Relaxed structures from a DFT study of Ge on Sb's site at the Ga core of the 30° Shockley partial in GaSb (F-43m)

They can include metastable forms and reference structures, such as a clean host or a free molecule. Learned potentials proposed many of the starting structures, and made any amorphous part.

The defect in the dipole's cell (Ga288GeSb287, charge +1), relaxed in r2SCAN:
576
Lattice="23.1983 -21.2788 1.0439 21.9976 21.2788 -0.9209 0 0 17.3492" pbc="T T T"
Sb 13.514 10.182 -0.388
Ga 16.04 11.053 -0.251
Ga 31.075 11.058 -0.314
Sb 18.605 6.638 -0.198
Sb 26.141 6.615 -0.166
Ga 21.117 7.508 -0.165
Ga 28.646 7.488 -0.224
Sb 28.594 10.144 -0.232
Sb 21.086 10.166 -0.182
Ga 23.594 11.042 -0.178
Sb 16.068 13.719 -0.221
Ga 18.59 14.595 -0.151
Ga 26.093 14.584 -0.173
Sb 23.716 3.086 -0.074
Ga 18.674 3.983 -0.124
Ga 26.22 3.955 -0.101
Sb 23.592 13.702 -0.141
Sb 26.119 17.243 -0.092
Sb 18.656 17.256 -0.058
Ga 21.177 18.153 -0.035
Ga 16.461 0.45 0.061
Ga 23.834 0.432 0.056
Sb 14.018 -0.482 0.151
Ga 14.036 -3.146 0.306
Ga 29.079 -3.064 0.267
Sb 31.693 -7.497 0.435
Sb 34.223 -3.871 0.435
Ga 11.609 -6.831 0.501
Ga 34.21 -6.557 0.536
Sb 11.627 -4.216 0.507
Sb 9.078 -7.587 0.636
Ga 6.607 -3.131 0.766
Ga 36.767 -3.036 0.929
Sb 6.649 -0.452 0.929
Ga 4.213 0.483 1.043
Sb 44.594 -0.457 1.181
Ga 42.115 0.446 1.252
Sb 4.564 3.124 1.303
Sb 36.924 -0.392 1.417
Ga 7.12 3.993 1.371
Sb 7.179 6.654 1.479
Ga 37.29 4.047 1.617
Sb 37.349 6.686 1.663
Ga 9.716 7.504 1.692
Sb 12.359 3.046 1.831
Sb 34.805 3.211 1.805
Ga 30.049 3.905 1.849
Ga 32.355 7.549 1.787
Sb 32.341 10.191 1.824
Ga 12.255 11.101 1.753
Sb 14.81 6.637 1.863
Sb 29.896 6.583 1.924
Sb 17.31 10.177 1.932
Ga 27.345 11.028 1.943
Sb 10.365 -0.675 2.003
Ga 14.866 3.977 1.951
Sb 22.377 6.624 2.013
Ga 17.328 7.516 1.955
Ga 24.883 7.496 1.999
Sb 24.844 10.153 1.987
Ga 19.826 11.051 1.984
Sb 19.839 13.712 2.023
Sb 27.331 13.683 1.977
Ga 22.349 14.594 2.038
Sb 32.502 -0.417 2.097
Sb 19.944 3.093 2.07
Sb 27.514 3.1 2.06
Ga 22.45 3.968 2.08
Sb 22.401 17.254 2.129
Ga 24.907 18.151 2.104
Sb 25.139 -0.447 2.214
Ga 20.098 0.442 2.245
Ga 27.633 0.446 2.157
Ga 22.759 -17.264 2.346
Sb 17.61 -0.449 2.291
Ga 12.733 0.438 2.264
Sb 20.257 -18.167 2.385
Sb 22.833 -14.608 2.434
Ga 25.344 -13.721 2.442
Ga 22.834 -6.638 2.443
Sb 22.776 -3.982 2.373
Ga 17.755 -3.104 2.398
Ga 25.281 -3.1 2.376
Ga 17.842 -13.712 2.499
Sb 17.853 -11.061 2.526
Sb 25.371 -11.062 2.476
Ga 20.351 -10.176 2.477
Ga 27.886 -10.18 2.521
Sb 20.332 -7.521 2.46
Sb 27.881 -7.52 2.495
Ga 15.313 -6.665 2.538
Sb 15.273 -4.009 2.483
Sb 30.357 -3.97 2.476
Ga 32.861 -3.025 2.526
Ga 30.397 -6.629 2.577
Ga 10.336 -3.265 2.613
Sb 32.941 -11.094 2.686
Ga 12.846 -10.229 2.662
Sb 12.834 -7.585 2.693
Sb 35.475 -7.498 2.739
Ga 34.79 0.709 2.67
Ga 7.825 -6.718 2.821
Sb 7.84 -4.073 2.881
Ga 38.007 -6.653 2.98
Ga 8.11 0.455 2.99
Sb 38.062 -3.991 3.072
Ga 40.608 -3.127 3.162
Sb 3.049 -0.458 3.216
Ga 0.576 0.457 3.285
Sb 40.881 -0.472 3.404
Ga 38.409 0.393 3.516
Sb 8.43 3.071 3.526
Sb 38.525 3.083 3.733
Ga 10.998 3.887 3.923
Sb 10.993 6.577 3.894
Ga 36.104 7.55 3.851
Ga 33.625 4.152 3.98
Sb 33.585 6.764 3.975
Ga 13.514 7.503 4.005
Sb 13.515 10.182 3.95
Ga 31.094 11.046 4.016
Sb 31.198 3.092 4.123
Sb 18.598 6.631 4.141
Ga 28.651 7.494 4.089
Sb 28.602 10.151 4.099
Ga 16.037 11.061 4.088
Sb 16.057 13.729 4.121
Sb 16.151 3.091 4.163
Ga 18.667 3.973 4.218
Ga 26.231 3.963 4.215
Sb 26.149 6.621 4.166
Ga 21.111 7.506 4.173
Sb 21.086 10.166 4.155
Ga 23.595 11.044 4.158
Sb 23.603 13.706 4.194
Ga 18.581 14.596 4.194
Ga 26.108 14.59 4.163
Sb 26.157 17.253 4.242
Ga 31.293 0.417 4.299
Sb 23.729 3.09 4.255
Sb 18.637 17.257 4.294
Ga 21.155 18.152 4.31
Sb 21.397 -0.447 4.399
Sb 28.816 -0.447 4.386
Ga 16.293 0.445 4.43
Ga 23.886 0.437 4.374
Sb 23.995 -18.159 4.511
Ga 26.517 -17.257 4.522
Ga 21.514 -3.101 4.532
Sb 13.791 -0.477 4.545
Ga 19.008 -17.273 4.567
Sb 19.081 -14.615 4.65
Sb 26.595 -14.601 4.615
Ga 21.581 -13.723 4.61
Sb 21.601 -11.064 4.644
Ga 24.108 -10.179 4.641
Sb 24.093 -7.522 4.622
Ga 19.078 -6.645 4.63
Ga 26.604 -6.644 4.649
Sb 19.021 -3.99 4.564
Sb 26.549 -3.988 4.568
Ga 14.009 -3.127 4.646
Ga 29.058 -3.09 4.609
Ga 29.119 -13.719 4.68
Sb 29.158 -11.055 4.704
Ga 16.603 -10.185 4.705
Sb 16.584 -7.534 4.693
Sb 14.118 -11.093 4.798
Ga 31.684 -10.173 4.827
Sb 31.699 -7.496 4.77
Ga 11.546 -6.657 4.846
Sb 34.245 -3.872 4.763
Ga 34.219 -6.557 4.868
Sb 11.522 -3.985 4.859
Sb 9.071 -7.582 4.973
Ga 6.668 -3.144 5.097
Ga 36.813 -3.081 5.247
Sb 6.915 -0.477 5.207
Ga 34.893 0.696 5.181
Ga 4.416 0.455 5.334
Sb 44.507 -0.457 5.552
Ga 42.027 0.449 5.638
Sb 4.592 3.113 5.629
Sb 37.179 -0.466 5.703
Ga 7.135 3.985 5.69
Sb 7.19 6.649 5.803
Ga 37.336 4.055 5.918
Sb 37.362 6.693 5.999
Ga 9.722 7.504 6.023
Sb 34.869 3.193 6.081
Ga 12.255 11.103 6.09
Sb 12.32 3.027 6.189
Sb 14.797 6.621 6.206
Ga 32.358 7.563 6.18
Sb 32.339 10.202 6.183
Ga 14.847 3.954 6.296
Ga 29.954 3.972 6.29
Sb 22.38 6.625 6.347
Sb 29.883 6.629 6.27
Ga 17.32 7.506 6.293
Ga 24.885 7.497 6.332
Sb 17.306 10.169 6.266
Sb 24.843 10.153 6.323
Ga 19.825 11.045 6.32
Ga 27.345 11.022 6.28
Sb 27.327 13.676 6.32
Sb 32.743 -0.381 6.413
Sb 19.954 3.094 6.403
Sb 27.465 3.088 6.407
Ga 22.459 3.969 6.412
Sb 19.843 13.706 6.355
Ga 22.354 14.593 6.37
Ga 24.918 18.156 6.427
Ga 20.127 0.443 6.541
Ga 27.586 0.433 6.548
Sb 22.411 17.253 6.455
Sb 17.645 -0.453 6.561
Sb 25.103 -0.453 6.579
Sb 20.24 -18.165 6.726
Ga 22.748 -17.262 6.688
Sb 22.771 -3.985 6.716
Ga 17.758 -3.107 6.722
Ga 25.274 -3.105 6.718
Sb 22.827 -14.606 6.774
Ga 17.852 -13.707 6.831
Ga 25.337 -13.713 6.782
Sb 25.372 -11.055 6.813
Ga 20.353 -10.175 6.818
Sb 20.329 -7.521 6.804
Sb 27.89 -7.512 6.832
Ga 22.831 -6.64 6.785
Sb 15.277 -4.013 6.803
Sb 30.379 -3.954 6.809
Ga 12.568 0.422 6.764
Sb 17.856 -11.057 6.866
Ga 27.889 -10.173 6.861
Ga 15.32 -6.668 6.863
Ga 30.409 -6.618 6.911
Ga 32.895 -3.013 6.853
Sb 32.943 -11.095 7.022
Ga 12.849 -10.23 6.964
Sb 12.838 -7.588 6.958
Sb 35.47 -7.497 7.08
Ga 10.306 -3.26 7.137
Ga 7.82 -6.729 7.165
Ga 38 -6.65 7.333
Sb 7.817 -4.088 7.255
Sb 38.043 -3.986 7.441
Ga 40.584 -3.116 7.514
Sb 3.105 -0.451 7.477
Ga 7.939 0.481 7.495
Ga 0.628 0.458 7.563
Sb 10.29 -0.668 7.75
Sb 40.767 -0.452 7.802
Sb 8.391 3.093 7.883
Ga 38.277 0.479 7.954
Sb 38.506 3.139 8.09
Sb 10.983 6.585 8.235
Ga 36.108 7.558 8.187
Ga 10.976 3.899 8.273
Ga 33.645 4.001 8.305
Sb 33.624 6.659 8.31
Ga 13.508 7.505 8.343
Sb 13.514 10.183 8.287
Sb 28.593 10.148 8.443
Ga 16.041 11.053 8.424
Ga 31.077 11.057 8.36
Sb 16.172 3.089 8.498
Sb 31.177 3.118 8.489
Sb 18.606 6.638 8.476
Sb 26.134 6.62 8.509
Ga 21.118 7.509 8.509
Ga 28.633 7.493 8.451
Sb 21.086 10.166 8.493
Ga 23.595 11.042 8.496
Sb 16.068 13.719 8.455
Sb 23.592 13.702 8.534
Ga 18.59 14.595 8.524
Ga 26.094 14.582 8.502
Ga 31.412 0.476 8.56
Sb 23.715 3.085 8.6
Ga 18.677 3.983 8.551
Ga 26.213 3.966 8.573
Sb 26.12 17.241 8.583
Sb 18.657 17.255 8.617
Ga 21.178 18.153 8.64
Sb 28.916 -0.443 8.693
Ga 23.837 0.432 8.73
Ga 16.462 0.45 8.735
Sb 24.005 -18.159 8.838
Ga 26.526 -17.26 8.847
Sb 14.018 -0.482 8.826
Sb 21.344 -0.448 8.75
Ga 19.01 -17.268 8.915
Sb 26.6 -14.603 8.943
Sb 19.006 -3.986 8.904
Sb 26.559 -3.981 8.904
Ga 21.501 -3.101 8.871
Ga 29.073 -3.092 8.942
Sb 19.078 -14.61 8.992
Ga 21.579 -13.722 8.951
Ga 29.126 -13.73 9.01
Sb 21.605 -11.063 8.982
Sb 29.159 -11.063 9.039
Ga 16.593 -10.188 9.043
Ga 24.111 -10.177 8.98
Sb 16.568 -7.534 9.034
Sb 24.1 -7.52 8.959
Ga 19.063 -6.643 8.97
Ga 26.612 -6.638 8.985
Ga 14.037 -3.146 8.98
Sb 14.096 -11.07 9.136
Sb 31.693 -7.499 9.11
Sb 34.226 -3.877 9.111
Ga 31.682 -10.177 9.163
Ga 11.609 -6.831 9.175
Ga 34.211 -6.561 9.211
Sb 11.627 -4.216 9.181
Sb 9.078 -7.588 9.311
Ga 6.608 -3.132 9.441
Ga 36.771 -3.038 9.604
Sb 6.649 -0.452 9.604
Ga 4.213 0.483 9.718
Sb 44.596 -0.458 9.856
Ga 42.119 0.445 9.928
Sb 4.564 3.124 9.977
Ga 7.12 3.993 10.046
Sb 36.931 -0.394 10.09
Sb 7.178 6.654 10.153
Ga 37.313 4.051 10.3
Sb 37.353 6.69 10.342
Ga 9.716 7.504 10.367
Ga 12.255 11.101 10.429
Sb 12.359 3.046 10.506
Sb 34.83 3.215 10.512
Sb 14.81 6.637 10.537
Ga 32.366 7.554 10.484
Sb 32.341 10.195 10.502
Ga 14.867 3.977 10.624
Sb 29.89 6.626 10.615
Ga 17.329 7.516 10.63
Sb 17.31 10.177 10.606
Ga 27.346 11.026 10.624
Sb 10.365 -0.675 10.677
Sb 19.947 3.093 10.745
Sb 27.472 3.088 10.749
Ga 29.964 3.969 10.702
Sb 22.377 6.624 10.688
Ga 24.882 7.498 10.681
Sb 24.844 10.154 10.663
Ga 19.826 11.051 10.658
Sb 19.839 13.712 10.697
Sb 27.332 13.681 10.653
Ga 22.35 14.594 10.713
Sb 32.521 -0.434 10.813
Ga 22.454 3.969 10.759
Sb 22.401 17.254 10.804
Ga 24.908 18.15 10.778
Sb 25.138 -0.45 10.891
Ga 12.734 0.438 10.938
Ga 20.1 0.443 10.92
Ga 27.635 0.434 10.853
Ga 22.759 -17.264 11.021
Sb 22.775 -3.983 11.048
Sb 17.611 -0.448 10.965
Sb 20.257 -18.167 11.061
Sb 22.833 -14.609 11.109
Ga 25.344 -13.721 11.117
Sb 20.332 -7.521 11.135
Ga 22.835 -6.638 11.119
Ga 17.756 -3.103 11.073
Ga 25.28 -3.103 11.053
Ga 17.846 -13.71 11.174
Sb 17.855 -11.059 11.201
Sb 25.371 -11.063 11.151
Ga 20.352 -10.176 11.152
Ga 27.886 -10.182 11.196
Sb 27.88 -7.522 11.171
Ga 15.314 -6.664 11.213
Sb 15.273 -4.008 11.158
Sb 30.355 -3.975 11.156
Ga 32.865 -3.048 11.208
Ga 12.849 -10.227 11.339
Ga 30.396 -6.634 11.253
Ga 10.336 -3.265 11.287
Sb 32.941 -11.094 11.361
Sb 12.835 -7.583 11.368
Sb 35.474 -7.497 11.416
Ga 34.809 0.705 11.355
Ga 7.826 -6.719 11.497
Sb 7.84 -4.074 11.556
Ga 38.007 -6.653 11.656
Sb 38.062 -3.991 11.748
Ga 8.11 0.455 11.664
Ga 40.609 -3.127 11.837
Sb 3.05 -0.459 11.891
Ga 0.577 0.456 11.961
Sb 40.884 -0.472 12.08
Ga 38.413 0.392 12.192
Sb 8.43 3.071 12.201
Sb 38.529 3.082 12.419
Ga 36.105 7.55 12.53
Ga 10.998 3.886 12.597
Sb 10.993 6.577 12.568
Sb 13.515 10.182 12.625
Ga 33.626 4.152 12.68
Sb 33.586 6.764 12.669
Ga 13.514 7.502 12.68
Ga 31.094 11.046 12.698
Sb 16.151 3.091 12.837
Sb 18.598 6.63 12.815
Sb 26.147 6.62 12.846
Ga 21.111 7.506 12.849
Ga 28.651 7.494 12.805
Sb 21.086 10.165 12.829
Sb 28.601 10.151 12.783
Ga 23.595 11.044 12.835
Ga 16.038 11.06 12.763
Sb 16.057 13.728 12.796
Ga 26.108 14.59 12.838
Sb 23.728 3.089 12.938
Sb 31.2 3.1 12.878
Ga 18.667 3.973 12.892
Ga 26.23 3.963 12.926
Sb 23.603 13.705 12.869
Ga 18.581 14.596 12.868
Sb 26.157 17.252 12.916
Ga 31.292 0.423 12.998
Sb 18.637 17.256 12.969
Ga 21.155 18.151 12.985
Sb 21.397 -0.447 13.074
Sb 28.816 -0.446 13.079
Ga 16.293 0.445 13.104
Ga 23.886 0.437 13.053
Sb 23.996 -18.159 13.186
Ga 19.01 -17.273 13.246
Ga 26.517 -17.257 13.197
Sb 19.021 -3.99 13.239
Sb 26.55 -3.988 13.245
Ga 21.514 -3.101 13.207
Sb 13.791 -0.477 13.219
Sb 19.082 -14.615 13.326
Sb 26.595 -14.601 13.29
Ga 21.581 -13.723 13.285
Sb 21.601 -11.064 13.319
Ga 24.108 -10.18 13.316
Sb 24.093 -7.522 13.297
Ga 19.078 -6.645 13.305
Ga 26.604 -6.644 13.325
Ga 14.009 -3.127 13.321
Ga 29.058 -3.09 13.288
Ga 29.119 -13.719 13.355
Sb 29.158 -11.055 13.38
Ga 16.603 -10.185 13.38
Sb 16.584 -7.534 13.368
Sb 31.699 -7.496 13.447
Sb 34.242 -3.87 13.449
Sb 14.118 -11.093 13.475
Ga 31.683 -10.172 13.502
Ga 11.546 -6.656 13.522
Ga 34.218 -6.556 13.546
Sb 11.522 -3.984 13.534
Sb 9.071 -7.582 13.649
Ga 6.668 -3.144 13.772
Ga 36.811 -3.077 13.921
Sb 6.916 -0.477 13.882
Ga 34.882 0.708 13.868
Ga 4.417 0.455 14.009
Sb 44.508 -0.458 14.227
Ga 42.027 0.449 14.315
Sb 4.592 3.113 14.304
Sb 37.171 -0.461 14.375
Ga 7.136 3.985 14.365
Sb 7.19 6.649 14.478
Ga 37.317 4.05 14.599
Sb 37.359 6.689 14.677
Ga 9.723 7.504 14.697
Sb 34.847 3.195 14.794
Ga 12.255 11.103 14.765
Sb 12.32 3.027 14.863
Sb 14.797 6.62 14.88
Ga 32.347 7.557 14.878
Sb 17.306 10.169 14.94
Sb 32.338 10.198 14.861
Ga 14.846 3.953 14.97
Sb 22.38 6.624 15.023
Sb 29.888 6.585 14.961
Ga 17.319 7.505 14.968
Ga 24.886 7.495 15.015
Sb 24.843 10.152 14.999
Ga 19.824 11.044 14.995
Ga 27.344 11.024 14.96
Sb 19.843 13.706 15.03
Sb 27.326 13.678 14.996
Ga 22.353 14.592 15.044
Sb 32.737 -0.351 15.119
Sb 19.951 3.093 15.079
Sb 27.5 3.095 15.096
Ga 30.037 3.912 15.145
Ga 22.455 3.968 15.093
Sb 22.41 17.253 15.13
Ga 24.917 18.156 15.101
Sb 17.644 -0.453 15.236
Ga 20.126 0.442 15.216
Ga 27.585 0.443 15.244
Sb 25.104 -0.452 15.256
Sb 20.243 -18.165 15.404
Ga 22.75 -17.262 15.363
Sb 22.828 -14.606 15.449
Sb 22.771 -3.984 15.391
Ga 17.758 -3.108 15.397
Ga 25.275 -3.103 15.395
Ga 12.568 0.422 15.439
Ga 17.849 -13.709 15.507
Ga 25.338 -13.712 15.457
Sb 17.855 -11.058 15.542
Sb 25.372 -11.054 15.489
Ga 20.352 -10.176 15.493
Ga 27.89 -10.171 15.537
Sb 20.329 -7.521 15.479
Sb 27.891 -7.509 15.508
Ga 15.32 -6.668 15.538
Ga 22.831 -6.64 15.461
Sb 15.276 -4.013 15.477
Sb 30.382 -3.946 15.488
Ga 32.891 -2.987 15.532
Ga 12.846 -10.232 15.641
Sb 12.838 -7.589 15.633
Ga 30.41 -6.612 15.586
Sb 32.943 -11.095 15.697
Sb 35.47 -7.496 15.757
Ga 7.819 -6.729 15.841
Ga 10.306 -3.26 15.812
Sb 7.817 -4.087 15.93
Ga 37.999 -6.649 16.007
Sb 38.041 -3.984 16.115
Ga 40.583 -3.115 16.188
Sb 3.105 -0.451 16.151
Ga 0.628 0.458 16.238
Ga 7.938 0.481 16.17
Sb 10.29 -0.668 16.425
Sb 40.762 -0.452 16.476
Ga 38.27 0.479 16.629
Sb 8.392 3.093 16.558
Sb 38.502 3.139 16.765
Ga 10.976 3.898 16.947
Sb 10.983 6.584 16.91
Ga 36.089 7.547 16.861
Ga 33.474 3.941 16.986
Sb 33.617 6.617 16.987
Ga 13.508 7.504 17.018
Ga 31.408 0.668 17.227
Sb 16.169 3.088 17.173
Ge 31.186 3.116 17.164
Sb 21.342 -0.449 17.425
Sb 28.951 -0.414 17.368
Sb 24.007 -18.159 17.513
Ga 26.527 -17.26 17.522
Ga 21.5 -3.102 17.546
Ga 19.007 -17.269 17.59
Sb 26.601 -14.603 17.618
Ga 21.579 -13.721 17.625
Sb 24.103 -7.516 17.634
Ga 19.062 -6.644 17.644
Sb 19.004 -3.987 17.579
Sb 26.568 -3.971 17.579
Sb 19.077 -14.61 17.666
Ga 29.127 -13.73 17.685
Sb 21.606 -11.062 17.657
Sb 29.159 -11.062 17.714
Ga 16.588 -10.192 17.718
Ga 24.112 -10.175 17.655
Sb 16.566 -7.537 17.708
Ga 26.615 -6.63 17.659
Sb 14.091 -11.078 17.811
Ga 31.682 -10.175 17.838
